DFT results

C-type Y$_2$O$_3$, Hf–vacancy complex (Hf$_\text{Y}$–V$_\text{O}$), q = +1, 6-fold coordinated Y site, host Y–O bond lengths 2.25–2.33 Å; r²SCAN (remark: the vacancy's electrons may be shared out unevenly); Bader charge of O (mean over 2 atoms 2.2 Å from the defect's centre) -1.46 e; Bader charge of O (one atom 2.5 Å from the defect's centre) -1.44 e; Bader charge of O (one atom 2.7 Å from the defect's centre) -1.44 e; Bader charge of Y (mean over 2 atoms 2.8 Å from the defect's centre) 2.09 e; Bader charge of O (one atom 3.1 Å from the defect's centre) -1.43 e; Bader charge of Y (one atom 3.1 Å from the defect's centre) 2.04 e
monoclinic HfO2 in P21/c, Al on Hf's site next to Ti on Hf's site, charge -1; r²SCAN; Bader charge of O (mean over 2 atoms 1.2 Å from the defect's centre) -1.31 e; Bader charge of O (one atom 2.3 Å from the defect's centre) -1.23 e; Bader charge of O (one atom 2.5 Å from the defect's centre) -1.41 e; Bader charge of O (one atom 2.6 Å from the defect's centre) -1.39 e; Bader charge of O (one atom 2.7 Å from the defect's centre) -1.33 e; Bader charge of O (one atom 3.0 Å from the defect's centre, the lower in value of 2 sorts there) -1.44 e
silanol-terminated SiO$_2$ (α-cristobalite, (101) face) with 4.9 single ≡Si–OH sites per nm², O atom (in CHCuO2; bonded to C and Cu; one of 2 alike) of the adsorbed product of the step O-Cu(hfac)* + HCOOH → O-Cu(O2CH)* + Hhfac (earlier: Cu(hfac)2 binds at O-H and loses hfac as Hhfac), surface coverage 0.61 nm⁻²; r²SCAN on r²SCAN+rVV10 geometries (remark: the product may have lower forms); Bader charge of O (ground state) -1.13 e; Bader charge of O (with the core hole, counting its charge) -0.68 e; local spin moment of O (ground state) 0.13 μB; local spin moment of O (with the core hole) 0.01 μB; adsorbate's gain of Bader electrons with the core hole (which overstates the charge transfer) 0.28
hydroxyl-terminated hexagonal La$_2$O$_3$(0001) with a surface OH density of 10.0 nm⁻², surface O atom (bonded to 3 La, and to Al of the adsorbate; 0.3 Å below the adsorbate-free surface's top heavy atom) beside the adsorbed product of the step O-H* + AlMe3 → O-AlMe2* + CH4, surface coverage 0.83 nm⁻²; r²SCAN on r²SCAN+rVV10 geometries (remark: one of several forms of this termination; the surface is metastable, as it has a lower form; the product may have lower forms; a little less sure, as it converged slowly); Bader charge of O (with the core hole, counting its charge) -0.89 e